Compound	Space group	System	Functional	Remark	Work function Φ [eV]
InPtY$_{2}$	-	film with its surfaces parallel to the (110) planes, film thickness ~10 Å, plane indexed on the ordered lattice, Al replacing the outermost In atoms	hybrid DFT (HSE06)	-	3.41
Al$_{5}$CoRh$_{4}$	#123	(110) surface plane, slab thickness = 8.3 Å	hybrid DFT (HSE06)	doubtful	4.74
Ag$_{8}$ScZn$_{2}$	-	film with its surfaces parallel to the (110) planes, approximately 8 Å thick, indexed in the unit cell of the ordered structure	vdW-DF3-opt2	-	4.61
Au$_{3}$Rh$_{2}$Y$_{3}$	#189	(10-10) surface plane, slab thickness = 12.3 Å	DFT-PBEsol	-	3.50
AgInPtSc	#216	(110) surface plane, slab thickness = 4.7 Å	hybrid DFT (HSE06)	-	4.09
Co$_{2}$SnZr$_{2}$	#65	(100) surface plane, slab thickness = 7.8 Å	v2-sregTM	-	4.00
MnSbTe	#156	free-standing 2D crystal, 3 monolayers	HISS	doubtful: this k-mesh is coarse for a metal	5.46
HfNTa$_{2}$	#129	(100) surface plane, slab thickness = 8.1 Å	DFT (r2SCAN)	-	3.59
Cu$_{2}$I$_{3}$	#9	(010) surface plane, slab thickness = 18.4 Å	DFT (r2SCAN)	-	5.92
RhPd4Ni4	-	(100) film, about 8 Å thick (on the ordered crystal's own axes), with Co for the outermost Ni	BEEF-vdW	-	4.71
ScSiZr	#129	(100) surface plane, slab thickness = 4.0 Å	WC	-	2.38
AlFe$_{2}$Si	#123	(110) surface plane, slab thickness = 3.9 Å	hybrid DFT (HSE06)	-	4.41